Computed values

formula	space group	case	functional	remark	result
NH2- and NH-covered beta-phase Si3N4(0001) (6.0 and 6.0 per nm², respectively)	-	Si atom (in a molecule with no bond to the surface; bonded to 3 O and C) of intact adsorbed (3-aminopropyl)triethoxysilane, coverage 0.67 per nm²	r2SCAN+rVV10	-	minimum Si–O bond length 1.63 Å; d_max(Si–O) 1.64 Å; bonded Si–C distance 1.85 Å; vertical offset Δz from the highest non-H atom of the pre-adsorption surface 3.4 Å
magnesium zinc selenide (MgZnSe2)	P-4m2	ruthenium substituting for magnesium (RuMg), an ordered alloy	HSE06 hybrid DFT	less sure for a partly filled d or f shell; the host's gap may be too narrow	(+2/+1) charge transition level above the VBM 0.58 eV; (+2/+1) charge transition level below the CBM 2.36 eV; (+1/0) charge transition level above the VBM 1.02 eV; (+1/0) charge transition level below the CBM 1.92 eV; (0/−1) charge transition level above the VBM 2.27 eV; (0/−1) charge transition level below the CBM 0.67 eV
substitutional nitrogen (N_O) with additional hydrogen near the a-SiO2/a-InGaZnO4 heterointerface	-	1.3 Å into the amorphous SiO2 from interface 1	r2SCAN meta-GGA	one site in one model; not checked against measurements	energy released on binding a free H atom, with the defect in charge state 0 both before and after 4.89 eV; energy required to remove the H atom to a free atom, with the Fermi level at the VBM of amorphous InGaZnO4 4.89 eV; energy gain on capture of a free H atom (positive if bound), Fermi level at the centre of the a-InGaZnO4 gap 4.89 eV; energy required to remove the H atom to a free atom, with the Fermi level at the CBM of amorphous InGaZnO4 4.48 eV
amorphous In-Ga-Zn oxide (In:Ga:Zn = 2:1:1)	-	O atom (neighbours In at 2.00 Å (which has 5 O), In at 2.05 Å (5 O), In at 2.11 Å (6 O)), defect-free, quenched sample 5, 1 eV broadening, energy scale calibrated to ZnO's measured peak	LAK with a full core hole on r2SCAN geometries	such values missed their lab check; a learned potential made the glass	O K-edge absorption threshold (taken at a cross-section of 0.25 Mb) 531.45 eV; center of mass of the O K-edge XAS spectrum between 528 and 548 eV 538.41 eV; position of the 1st of 2 absorption peaks at the O K edge 534.0 eV; photon energy of O K-edge absorption peak 2 of 2 538.6 eV
cubic Y2O3	Ia-3	germanium substituting for yttrium next to zirconium substituting for yttrium (GeY–ZrY), charge +1, spin 1/2, on the Y site with 6 O at a mean 2.28 Å and the Y site with 6 O at a mean 2.28 Å, about C1 symmetry, nucleus: Y with 6 O at 2.22 to 2.37 Å, 3.81 Å from the atom with the most spin	HSE06 hybrid DFT	this charge is never the stable one	net spin within the atom's Voronoi cell 0.008 electrons; s-orbital spin population in the atom's PAW sphere 0.001 electrons; integrated p spin density inside the atomic PAW sphere 0.004 electrons; d contribution to the site's PAW-sphere spin magnetisation 0.008 electrons; f-projected spin magnetization within the atom's PAW sphere 0.001 electrons
ZrSi2	Cmcm	V on Si's site, the lowest of the inequivalent sites, rich limits set by the pure elements or spontaneous vacancies, ignoring other compounds	optB86b-vdW on r2SCAN geometries	not checked against measurements	solution energy of V under Zr-rich conditions, relative to bulk V 0.24 eV; solution energy of V under Si-rich conditions, relative to bulk V 1.24 eV
anatase TiO2(001) hydroxylated to 4.7 terminal OH groups/nm²	-	surface O atom (bonded to Ti, and to Ti of the adsorbate; 0.3 Å above the adsorbate-free surface's top heavy atom) beside the adsorbed product of the step O-Ti(OtBu)3* + H2O → O-Ti(OH)(OtBu)2* + tBuOH (earlier: Ti(OtBu)4 binds at O-H and loses OtBu as tBuOH), coverage 0.78 per nm²	r2SCAN on r2SCAN+rVV10 geometries	the real surface's full reconstruction is left out; the product may have lower forms	O Bader charge (ground state) -1.06 e; Bader charge of O with the core hole (hole charge included) -0.69 e
homogeneous gas-phase protolytic reaction between Ta(CH3)3Cl2 and HI producing Ta(CH3)2Cl2I and CH4	-	-	r2SCAN-D4//ωB97X-D3(BJ)	the same calculation in ωB97M-V missed its lab check on activation energies	enthalpy of activation at 298 K (singlet pathway, from separated reactants) 19.6 kJ mol⁻¹
wurtzite GaN	P63mc	Ge on Ga's site next to Mn on Ga's site, charge 0, spin 5/2, about C1 symmetry, nucleus: Ga with 4 N at 1.89 to 2.01 Å, 3.18 Å from the atom with the most spin	HSE06 hybrid DFT	-	⁶⁹Ga nuclear quadrupole coupling eQV_zz/h 19.2 MHz; quadrupole asymmetry parameter 0.87; net spin within the atom's Voronoi cell 0.010 electrons; s-orbital spin population in the atom's PAW sphere 0.002 electrons; integrated p spin density inside the atomic PAW sphere 0.003 electrons; d contribution to the site's PAW-sphere spin magnetisation 0.003 electrons
TiSi2	Cmcm	Mg on Si's site, the lowest of the inequivalent sites, rich limits set by the pure elements or spontaneous vacancies, ignoring other compounds	optB86b-vdW on r2SCAN geometries	not checked against measurements	solution energy of Mg under Ti-rich conditions, relative to bulk Mg -0.11 eV; solution energy of Mg under Si-rich conditions, relative to bulk Mg 0.74 eV
aluminum arsenide (AlAs)	-	oxygen substituting for arsenic next to an aluminum monovacancy (OAs–VAl), in its lowest form at each charge	HSE06 hybrid DFT	the spin is unsure; not checked against measurements	defect relaxation volume for q = 0 -31.2 Å3; dE_f/dε for biaxial strain in the (001) plane, tension positive, q = 0 154 meV/%; strain derivative of the defect formation energy for uniaxial stress along [110] (tensile strain positive), charge state 0, minimum over defect orientations 16 meV/%; strain derivative of the defect formation energy for uniaxial stress along [110] (tensile strain positive), charge state 0, maximum over defect orientations 135 meV/%
Mn substituting for Si at the coincidence interface of tetragonal MoSi2(110) with β-Si3N4(0001)	-	one solute atom per 0.53 nm², matched at 3:1 surface cells, rotated by 29.9°, Si3N4 strained by 3.1% and 2.8%	RPBE	the same calculation in r2SCAN missed its lab check; an idealized interface, with no sites tried inside the Si3N4; the fracture surfaces are metastable	Rice-Wang change in work of separation per solute atom, solute on the MoSi2 fracture surface (negative if embrittling) -0.16 eV
monoclinic HfO2	P21/c	Lu on Hf's site, charge 0, spin 1/2, about C1 symmetry, nucleus: O with 2 Hf at 2.01 to 2.03 Å and 1 Lu at 2.24 Å, 2.85 Å from the atom with the most spin	r2SCAN on HSE06 geometries	a lower, rearranged state exists; in a test radical the isotropic part was over 25% off the all-electron value	isotropic hyperfine interaction with the oxygen-17 nucleus -5.78 MHz; electron–nuclear dipolar coupling constant T for ¹⁷O (A∥ = A_iso + 2T) -7.30 MHz
one P atom on free-standing monolayer 1H-WS2 with two S vacancies, one in each face and as close as they can be	-	-	RPBE-D3(0) on r2SCAN+rVV10 geometries	barely checked against measurements	binding energy at the most stable site (relative to the free atom, positive if bound) 4.20 eV; energy of the most stable site referenced to the pristine-sheet adatom -3.48 eV
water-induced Si–C bond rupture in a low-κ organosilicate modeled as a Si(OH)3-CH3 cluster in aqueous solution	-	no further explicit waters, etchant at 1 mol/L, direct path with no adduct	LC-ωPBE-D3(BJ)/SMD//B3LYP-D4	this method missed its lab check	complexation free energy at 25 °C (reactant complex minus separated reactants) 10.2 kJ mol⁻¹; ΔG(TS) relative to separated reactants (Si–O formation, Si–C scission, H transfer, 25 °C) 210.3 kJ mol⁻¹; Gibbs free energy change from the separated reactants to the product complex at 25 °C -72.3 kJ mol⁻¹
intermetallic CuAl2	I4/mcm	vacancy-mediated migration of antimony, on Al's site, paired with a vacancy of Al	PBEsol on r2SCAN geometries	not checked against measurements; an upper bound; activation energies built on it missed their lab check	Em along [001] 0.75 eV; upper-bound migration barrier for diffusion in the (110) plane 0.76 eV; upper-bound activation energy for migration in three dimensions 1.08 eV; highest saddle-point energy for solute jumps, relative to the most stable solute–vacancy pair 0.71 eV
gaseous TeCl(OtBu)	-	name: (tert-butoxo)chlorotellurium	binary-encounter-Bethe (BEB) theory on G0W0 levels//ωB97X-D3(BJ)	not checked against measurements	ionization rate constant Kiz for Maxwellian electrons at Te = 2 eV 8e-16 m³/s; ionization rate constant Kiz for Maxwellian electrons at Te = 3 eV 5.5e-15 m³/s; ionization rate constant Kiz for Maxwellian electrons at Te = 5 eV 3.3e-14 m³/s; ionization rate constant Kiz for Maxwellian electrons at Te = 10 eV 1.6e-13 m³/s
interstitially incorporated Y in amorphous Ta50Si20N30	-	relaxed from the largest voids, mean over sites	RPBE on r2SCAN geometries	not checked against measurements; a learned potential made the glass; an estimate, as the glass settled further at some sites	solution energy relative to bulk Y -0.41 eV
aqueous oxidation of the Si-Sb bond of SiF3-SbH2 (a cluster model of antimony-doped silicon) by H2O2	-	3 further explicit waters, etchant at 1 mol/L, multistep oxidation	B3LYP-D4/C-PCM	this method missed its lab check	free energy rise between the two structures that determine the ωB97M-V barrier (25 °C) 40.3 kJ mol⁻¹
Ta cluster with 2 atoms on Rh(111)	-	lowest form found, unreacted with the surface	RPBE	the same calculation in r2SCAN+rVV10 missed its lab check	per-atom dissociation energy of the supported cluster into isolated adatoms -0.20 eV; adatom detachment energy (one atom, final state an isolated adatom) -0.39 eV; ΔE per atom relative to bulk metal 0.41 eV; average binding energy per atom of the supported cluster, free-atom reference (positive = bound) 7.07 eV
hexagonal BN	-	boron on the nitrogen site next to carbon substituting for nitrogen (BN–CN), at the measured lattice, charge 0, spin 1/2, about C1 symmetry, nucleus: B with 2 N at 1.44 to 1.48 Å and 1 B at 1.76 Å, 1.76 Å from the atom with the most spin	HSE06 hybrid DFT	in a test radical the isotropic part was over 25% off the all-electron value	A(¹¹B) principal value (smallest in magnitude) 26.4 MHz; intermediate-magnitude principal value of A(¹¹B) 29.1 MHz; largest-magnitude principal value of A(¹¹B) 55.6 MHz; core spin-polarisation contribution to the ¹¹B Fermi contact term -6.41 MHz
five-coordinate site of ScF3(100)	-	reaction Sc* + 3 F* + 3 iPrOH(g) → Sc vacancy + Sc(OiPr)3(g) + 3 HF(g) at a top Sc atom (originally bonded to 5 F), 1.62 nm² cell	ωB97M-V//r2SCAN+rVV10	r2SCAN+rVV10 missed its lab check on which materials etch; includes a rearrangement of the surface; the vacancy's form may be peculiar to r2SCAN+rVV10	total reaction energy per atom removed 7.01 eV
ZnO(0001) (wurtzite, hydroxylated, 5.6 bridging OH/nm²)	-	reacted SiH2Cl2 (split into ClH2Si (on O) and Cl (on Zn)), coverage 0.92 per nm²	r2SCAN on r2SCAN+rVV10 geometries	the slab has an unscreened polarization field; other products may be lower	adsorption-induced vacuum level shift ΔE_vac (relative to the surface without adsorbate) 1.56 eV
alpha-quartz SiO2	-	zirconium substituting for silicon next to a copper interstitial (Zr_Si–Cu_i), charge 0, spin 1/2, about C1 symmetry, nucleus: Zr with 4 O at 1.93 to 2.00 Å and 1 Cu at 2.61 Å, part of the defect, 2.61 Å from the atom with the most spin	HSE06 hybrid DFT	this charge is never the stable one	net spin within the atom's Voronoi cell 0.227 electrons; s-orbital spin population in the atom's PAW sphere 0.033 electrons; integrated p spin density inside the atomic PAW sphere 0.005 electrons; d contribution to the site's PAW-sphere spin magnetisation 0.127 electrons; f-projected spin magnetization within the atom's PAW sphere 0.002 electrons